Computed values

compound, space group, method, σ_abs/V for a small spherical nanoparticle in water at λ = 400–700 nm [μm²/μm³], σ_abs/V for a small spherical nanoparticle in water at λ = 700–1350 nm [μm²/μm³]
Zr4AuGaN2, P-6m2, r²SCAN, 16, 4.5